Relaxed structures from a DFT study of the gas-phase ligand exchange Al(CH3CH(CH3)O)(CH3)2 + Ga(CH3)3 → Al(CH3)3 + Ga(CH3CH(CH3)O)(CH3)2

They can include metastable forms and fragments. Learned potentials proposed many of the starting structures.

A free molecule (5 C, 1 Ga, 13 H and 1 O atoms, singlet), relaxed in ωB97X-D3(BJ):
20
pbc="F F F"
Ga -0.247 -1.484 -0.064
C -1.643 -2.718 -0.655
H -1.439 -3.759 -0.367
H -1.745 -2.669 -1.751
H -2.613 -2.418 -0.227
C 1.412 -1.802 0.935
H 1.488 -1.119 1.795
H 2.285 -1.61 0.29
H 1.479 -2.836 1.302
C -0.173 1.862 1.148
H -0.132 1.094 1.938
H -1.213 2.215 1.069
H 0.463 2.707 1.46
C 0.284 1.284 -0.19
H 1.327 0.924 -0.071
C 0.266 2.332 -1.298
H -0.758 2.713 -1.437
H 0.598 1.889 -2.249
H 0.927 3.181 -1.057
O -0.564 0.212 -0.57

The products' complex (1 Al, 8 C, 1 Ga, 22 H and 1 O atoms, singlet), relaxed in ωB97X-D3(BJ):
33
pbc="F F F"
Al -1.059 0.684 -0.837
C -2.478 -0.655 -1.052
H -2.566 -1.326 -0.181
H -2.319 -1.295 -1.937
H -3.463 -0.175 -1.189
C -0.784 2.106 -2.148
H 0.059 2.763 -1.872
H -0.56 1.695 -3.148
H -1.676 2.747 -2.261
C 1.094 -1.419 -2.229
H 0.125 -1.215 -2.711
H 1.815 -0.656 -2.56
H 1.44 -2.406 -2.574
C 0.965 -1.395 -0.712
H 0.218 -2.149 -0.398
C 2.286 -1.676 -0.01
H 2.672 -2.668 -0.291
H 3.032 -0.914 -0.286
H 2.163 -1.66 1.085
O 0.494 -0.104 -0.311
Ga 0.182 0.4 1.569
C 1.657 1.548 2.17
H 2.544 0.952 2.435
H 1.946 2.251 1.374
H 1.375 2.136 3.058
C -1.385 1.776 0.999
H -1.653 1.709 2.069
H -0.964 2.777 0.835
H -2.392 1.763 0.537
C -0.576 -1.164 2.497
H -1.034 -0.862 3.453
H -1.355 -1.655 1.895
H 0.197 -1.913 2.73

The reactants' complex (1 Al, 8 C, 1 Ga, 22 H and 1 O atoms, singlet), relaxed in ωB97X-D3(BJ):
33
pbc="F F F"
Al 1.099 -0.254 -0.51
C 1.28 0.752 1.343
H 0.721 1.174 2.195
H 1.459 -0.289 1.675
H 2.252 1.263 1.3
C 2.864 -0.225 -1.322
H 2.861 -0.711 -2.312
H 3.235 0.805 -1.461
H 3.602 -0.761 -0.703
C -2.036 -2.087 -0.356
H -2.192 -1.072 -0.753
H -1.928 -2.778 -1.208
H -2.934 -2.372 0.215
C -0.783 -2.143 0.517
H -0.922 -1.44 1.366
C -0.557 -3.537 1.094
H 0.348 -3.55 1.721
H -1.413 -3.859 1.708
H -0.416 -4.263 0.277
O 0.349 -1.765 -0.231
Ga -0.192 1.852 0.168
C -1.972 1.568 0.96
H -2.039 2.066 1.941
H -2.206 0.504 1.108
H -2.759 1.999 0.32
C -0.115 0.92 -1.797
H -0.214 -0.082 -2.258
H -1.134 1.325 -1.914
H 0.561 1.511 -2.43
C 0.666 3.598 -0.12
H 0.778 4.148 0.827
H 1.668 3.477 -0.562
H 0.07 4.226 -0.8
